## AuAlCl4 [C2/m], at 2 GPa
PBE+D3(BJ) results
remark: doubtful
directionally averaged hole effective mass (harmonic mean): 2.536 mₑ

## Bi2FeAlO6 [R3], +3% biaxial strain in the (0001) plane, other dimensions held
PBEsol results
remark: not the ground state; doubtful
directionally averaged hole effective mass (harmonic mean): 4.706 mₑ

## Rb2N2O3Se2S [Pm]
PBE results
remark: doubtful
directionally averaged hole effective mass (harmonic mean): 2.981 mₑ

## PbFCl-type BaFI, +1.6% strain along the [100] axis, no transverse cell relaxation
PBEsol results
remark: doubtful
directionally averaged hole effective mass (harmonic mean): 0.897 mₑ

## Mg4TiSnO8 [P2/m]
LDA+U results
directionally averaged hole effective mass (harmonic mean): 1.203 mₑ

## ScInSiGeO7 [P1]
PBEsol results
directionally averaged hole effective mass (harmonic mean): 2.005 mₑ

## WMoSSe3 [P3m1], +3% equibiaxial strain in (0001)
GFN1-xTB (tight binding) results
directionally averaged hole effective mass (harmonic mean): 0.715 mₑ
energy difference ΔE with respect to the unstrained lattice: 18.53 meV/atom
average in-plane stress (tensile positive): 5.038 GPa

## PbMg3S4 [R3m]
r²SCAN results
remark: doubtful
directionally averaged hole effective mass (harmonic mean): 2.359 mₑ

## BaSrHfZrO6 [F-43m]
PBE results
remark: doubtful
directionally averaged hole effective mass (harmonic mean): 1.337 mₑ

## InGa2Al2P5 [R3m], biaxially strained by +3% in the (11-20) plane, cell otherwise fixed
PBE results
directionally averaged hole effective mass (harmonic mean): 0.254 mₑ
energy difference ΔE with respect to the unstrained lattice: 21.55 meV/atom
average in-plane stress (tensile positive): 4.836 GPa

## Hf3ZrS7Se [Cm], -2.4% uniaxial strain parallel to [010]
PBE+D3(BJ) results
directionally averaged hole effective mass (harmonic mean): 0.281 mₑ
energy difference ΔE with respect to the unstrained lattice: 5.728 meV/atom
applied uniaxial stress (σ > 0 for tension): -3.467 GPa

## Pb2SnTiO6 [P4/mmm]
PBE results
remark: doubtful
directionally averaged hole effective mass (harmonic mean): 0.538 mₑ